{"compound": "OH-terminated amorphous SiO2 (4.1 OH nm⁻²)", "system": "bis(ethylcyclopentadienyl)ruthenium adsorbed on a full inhibitor layer of benzoic acid (bound by PhCOOH + OH* → C7H5O2* + H2O; 3.4 per nm²), less one molecule per cell,, simulation cell cross-section 1.45 nm²", "method": "r2SCAN+rVV10", "remark": "one patch of a glass that a learned potential made; the slab has a lower form", "shortest hydrogen–silicon distance, from the molecule to the surface [Å]": 2.89, "height of the precursor Ru atom above the topmost heavy atom of the undisturbed layer [Å]": -0.5, "adsorbate net charge from Bader analysis [e]": 0.01}